DFT results

| Compound | Case | Method | Remark | Electronic contribution to the reaction energy [eV] | Free energy change of the reaction at 200 °C, 1 bar of each gas [eV] | Free energy change of the reaction at 300 °C, 1 bar of each gas [eV] | Free energy change of the reaction at 400 °C, 1 bar of each gas [eV] |
|---|---|---|---|---|---|---|---|
| reaction Mo((CH3)3CN)2(N(CH3)2)2(g) + 2 SiH2I2(g) → MoSi2(s) + 2 CH3C(CH2)CH3(g) + 2 CH3NCH2(g) + 4 H2(g) + 2 I2(g) + N2(g) | - | RPBE//rev-vdW-DF2 | this method missed its lab check, putting depositions too far uphill | 3.81 | -2.13 | -3.19 | -4.25 |
| net deposition reaction 5TiF4(g) + 13SiH3CH3(g) = Ti5Si3(s) + 10SiH2F2(g) + 3H2(g) + 13CH4(g) | - | r²SCAN+rVV10//rev-vdW-DF2 | this method missed its lab check, putting depositions too far uphill | -6.90 | -9.75 | -10.48 | -11.22 |
| the reaction 2 Ni(EtCp)2(g) + 3 AlI3(g) + 5/2 H2(g) → Ni2Al3(s) + 4 cyclo[C(CHCH3)CHCHCHCH](g) + 9 HI(g) | - | RPBE//rev-vdW-DF2 | this method missed its lab check, putting depositions too far uphill | 7.17 | 2.66 | 1.89 | 1.11 |
| reaction WH2Cp2(g) + 13 O2(g) → W(s) + 10 CO2(g) + 6 H2O(g) | - | RPBE//rev-vdW-DF2 | this method missed its lab check, putting depositions too far uphill | -54.70 | -55.34 | -55.58 | -55.83 |
| the reaction Ni(CH2CHCH2)Cp(g) + 5 AlH3(N(CH3)3)(g) → NiAl3(s) + AlH2(CH2CHCH2)(g) + AlCp(g) + 5 N(CH3)3(g) + 13/2 H2(g) | - | RPBE//rev-vdW-DF2 | this method missed its lab check, putting depositions too far uphill | -1.67 | -6.46 | -7.39 | -8.31 |
| heterogeneous reaction Co(CH2CHCH2)(CO)3(gas) + 3 HCOOH(gas) → Co(solid) + 9 CO(gas) + 11/2 H2(gas) | - | optB88-vdW//rev-vdW-DF2 | this method missed its lab check, putting depositions too far uphill | 9.23 | 0.82 | -0.61 | -2.04 |
| reaction 5 Mo(N(CH3)2)4(g) + 3 SiH4(g) → Mo5Si3(s) + 16 HN(CH3)2(g) + 4 CH3NCH2(g) | - | r²SCAN+rVV10//rev-vdW-DF2 | this method missed its lab check, putting depositions too far uphill | -7.26 | -15.43 | -17.26 | -19.06 |
| the reaction Ta(N(CH3)2)5(g) + 2 SiH3N(CH3)2(g) → TaSi2(s) + 7 CH3NCH2(g) + 13/2 H2(g) | - | RPBE//rev-vdW-DF2 | this method missed its lab check, putting depositions too far uphill | 6.19 | -2.19 | -3.65 | -5.13 |
| conversion of 10 gaseous Ti(CH3)Cl3, 2 gaseous SiHCl3 and 4 gaseous H2 into solid TiSi2, 9 gaseous TiCl4 and 10 gaseous CH4 | - | rev-vdW-DF2 | this method missed its lab check, putting depositions too far uphill | -11.13 | -10.72 | -10.82 | -10.88 |
| reaction Co(EtCp)2(g) + H2(g) + 2 SiH4(g) → CoSi2(s) + 7 C2H4(g) | - | RPBE//rev-vdW-DF2 | this method missed its lab check, putting depositions too far uphill | -0.84 | -3.00 | -3.53 | -4.05 |
| reaction NiCp2(g) + 20 N2O(g) → Ni(s) + 10 CO2(g) + 5 H2(g) + 20 N2(g) | - | optB88-vdW//rev-vdW-DF2 | this method missed its lab check, putting depositions too far uphill | -49.10 | -60.11 | -62.05 | -64.04 |
| reaction MoO2I2(g) + 4 CH3OH(g) → Mo(s) + 4 HCHO(g) + 2 H2(g) + I2(g) + 2 H2O(g) | - | RPBE//rev-vdW-DF2 | this method missed its lab check, putting depositions too far uphill | 5.22 | 2.08 | 1.57 | 1.07 |
| reaction Ru(PhEt)(chd)(g) + O3(g) → Ru(s) + PhEt(g) + C6H6(g) + O2(g) + H2O(g) | PhEt: ethylbenzene, chd: 1,3-cyclohexadiene | RPBE//rev-vdW-DF2 | this method missed its lab check, putting depositions too far uphill | -5.23 | -6.82 | -7.15 | -7.47 |
| reaction 9 Cu(hfac)(vtms)(g) + 67 [Al(CH3)2Cl]2(g) + 117/2 H2(g) → Cu9Al4(s) + 63 AlH(CH3)2(g) + 67 Al(CH3)Cl2(g) + 9 vtms(g) + 18 C2H2(g) + 18 CO(g) + 66 CH3(g) + 54 HF(g) | hfac: hexafluoroacetylacetonate, vtms: vinyltrimethylsilane, SiC5H12 | r²SCAN+rVV10//rev-vdW-DF2 | this method missed its lab check, putting depositions too far uphill | 286.27 | 139.71 | 111.93 | 84.43 |
| reaction Cu(hfac)(cod)(g) + 1/2 chd(g) → Cu(s) + Hhfac(g) + cod(g) + 1/2 C6H6(g) | Hhfac: hexafluoroacetylacetone (enol), chd: 1,3-cyclohexadiene, cod: 1,5-cyclooctadiene, hfac: hexafluoroacetylacetonate | RPBE//rev-vdW-DF2 | this method missed its lab check, putting depositions too far uphill | -0.40 | -1.24 | -1.41 | -1.57 |
| reaction HfCpCl3(g) → 1/4 HfC(s) + 7/2 C(s) + 3/4 HfCl4(g) + 5/4 CH4(g) | - | optB88-vdW//rev-vdW-DF2 | this method missed its lab check, putting depositions too far uphill | -1.45 | -2.01 | -2.11 | -2.20 |
| reaction Sc(MeCp)3(g) + SiH3N(CH3)2(g) → ScSi(s) + 3 cyclo[C(CH2)CHCHCHCH](g) + CH3NCH2(g) + 7/2 H2(g) | - | rev-vdW-DF2 | this method missed its lab check, putting depositions too far uphill | 6.87 | 2.56 | 1.82 | 1.07 |
| reaction Rh(MeCp)(chd)(g) + 33/2 O3(g) → Rh(s) + C6H6(g) + 6 CO2(g) + 33/2 O2(g) + 9/2 H2O(g) | chd: 1,3-cyclohexadiene | r²SCAN+rVV10//rev-vdW-DF2 | this method missed its lab check, putting depositions too far uphill | -64.23 | -71.25 | -72.77 | -74.25 |
| the reaction Ir(CH2CHCH2)(CO)3(g) + 1/2 O3(g) → Ir(s) + CH2CCH2(g) + 3 CO(g) + 1/2 O2(g) + 1/2 H2O(g) | - | optB88-vdW//rev-vdW-DF2 | this method missed its lab check, putting depositions too far uphill | 1.28 | -1.37 | -1.88 | -2.37 |
| reaction HfCpCl3(g) + Si2H6(g) → HfSi(s) + cyclo[CH(SiH3)CHCHCHCH](g) + 3 HCl(g) | - | RPBE//rev-vdW-DF2 | this method missed its lab check, putting depositions too far uphill | 3.73 | 2.55 | 2.32 | 2.09 |
| reaction Ti(N(CH3)2)3Cp(g) + 2 SiH3Cl(g) → TiSi(s) + 3 CH3NCH2(g) + SiCl2(g) + 5/2 C2H4(g) + 2 H2(g) | - | rev-vdW-DF2 | this method missed its lab check, putting depositions too far uphill | 5.40 | 1.09 | 0.26 | -0.57 |
| the reaction 2 Co(s) + SiH4(g) → Co2Si(s) + 2 H2(g) | - | optB88-vdW//rev-vdW-DF2 | not checked against measurements | -1.30 | -1.80 | -1.89 | -1.98 |
| IrF6(g) + 1/2 Si3H8(g) → IrSi(s) + 1/2 SiF4(g) + 4 HF(g) | - | optB88-vdW//rev-vdW-DF2 | this method missed its lab check, putting depositions too far uphill | -9.77 | -11.41 | -11.78 | -12.16 |
| the reaction 60/13 ZrAl3(s) + [Al(N(CH3)2)3]2(g) → 32/13 Al4C3(s) + 6 AlN(s) + 60/13 ZrC(s) + 18 H2(g) | - | RPBE//rev-vdW-DF2 | this method missed its lab check, putting depositions too far uphill | -6.61 | -19.45 | -21.25 | -23.11 |
| reaction 13/4 W(s) + Al(CH3)3(g) → 1/4 WAl4(s) + 3 WC(s) + 9/2 H2(g) | - | rev-vdW-DF2 | this method missed its lab check, putting depositions too far uphill | -0.54 | -2.71 | -3.00 | -3.29 |
| reaction ZrCl4(g) + 2 SiH4(g) → ZrSi2(s) + 2 H2(g) + 4 HCl(g) | - | r²SCAN+rVV10//rev-vdW-DF2 | this method missed its lab check, putting depositions too far uphill | 3.40 | 1.73 | 1.40 | 1.07 |
| the reaction 4 Al(CH3CH(CH2)CH3)3(g) + ZrCpCl3(g) → ZrAl3(s) + AlCl3(g) + 8/3 CH3CH(CH3)CH3(g) + 28/3 CH3C(CH2)CH3(g) + 5/3 CH3CCH(g) + 5/2 H2(g) | - | optB88-vdW//rev-vdW-DF2 | this method missed its lab check, putting depositions too far uphill | 7.81 | -2.09 | -3.92 | -5.74 |
| reaction Al(C2H5)3(g) + NiCp(NO)(g) → NiAl(s) + 5 C2H4(g) + CO(g) + 1/2 N2(g) | - | rev-vdW-DF2 | this method missed its lab check, putting depositions too far uphill | 0.45 | -3.01 | -3.67 | -4.31 |